* tetragonal intermetallic CoNi5In2 in I4/mmm: HSE (remark: doubtful: it includes the strain energy of another functional's geometry) excess enthalpy over a mechanical mixture of Pm-3m Ni3In and Pm-3m Co3In 19.09 meV/atom
* triclinic F4OV2 in P-1: BEEF-vdW largest atomic spin magnetic moment 1.960 Bohr magnetons
* V3C2 in Cmcm: r²SCAN length of lattice vector a 2.920 Å, length of lattice vector b 9.380 Å, lattice parameter c 7.081 Å, calculated density 6.056 g/cm3, mean NN distance 1.997 Å, mean bond length at the C site for 6-fold coordination 2.087 Å
* tetragonal intermetallic PdCuSn(0 0 1) surface in I4/mmm, film thickness 13.5 Å: optB86b-vdW (remark: doubtful) DOS within ~0.2 eV of EF 0.564 states/eV per atom
* tetragonal intermetallic FeCo4Ga5 in P4/mmm: PET-OMat-S (machine-learned potential) frequency of the lowest Γ-point optical mode (negative values denote imaginary frequencies) 75.44 cm⁻¹
* hexagonal intermetallic Mg3Ir2CuIn3(10-10) surface in P-62m, film thickness 6.6 Å: PET-MAD-S 1.6 (machine-learned potential) surface formation energy 1.40 J/m²
* PdNiSb4 in P21/c: r2SCAN+rVV10 DOS within ~0.4 eV of EF 0.355 states/eV per atom
* cubic intermetallic Ti2Ni in Fd-3m, Mo_Ti (6-fold site), substituted fraction x = 1/16: GGA-PBEsol energy of substitution 0.53 eV
* monoclinic SSe5Sn5(1 0 0) surface in C2/m, film thickness 18.3 Å: HSE12s DOS within ~0.2 eV of EF 0.306 states/eV per atom
* Ba2GeP2 in P21/c, Sn substituting for Ge, 1 in 8: optPBE-vdW (remark: doubtful: it includes the strain energy of another functional's geometry) energy of substitution 0.31 eV
* ZrFe4Ge2 in P42/mnm: r²SCAN DOS within ~0.4 eV of EF 0.663 states/eV per atom, near-EF spin polarization -32.12 %, largest atomic spin magnetic moment 2.669 Bohr magnetons
* tetragonal intermetallic AgCu5 in P4/mmm, v_Cu^0 (site 1 of 3), supercell of 54 atoms: r2SCAN+D4 DOS within ~0.4 eV of EF 0.283 states/eV per atom
* CsNa2H2F in Immm: HSE calculated lowest direct bandgap 4.048 eV, directional harmonic mean hole mass ⟨1/mh*⟩⁻¹ 0.995 m_e
* rhombohedral PrAlH6 (praseodymium aluminum hydride) in R-3m, (11-20)-oriented surface, film thickness 9.4 Å: GGA-PBEsol magnetic moment per atom 0.25 μB per atom
* Hf4TiS10 in P-3m1, neutral S vacancy (site 2 of 5), 45-atom cell: B3LYP (remark: doubtful) calculated maximum bandgap in the neighbourhood of the Fermi energy 1.107 eV
* monoclinic LiOsCl6 (lithium osmium chloride) in C2/m, H_i^0, relative to the pure elements, supercell of 32 atoms: PET-OMat-S (machine-learned potential) (remark: doubtful: it includes the strain energy of another functional's geometry) energy of formation -0.49 eV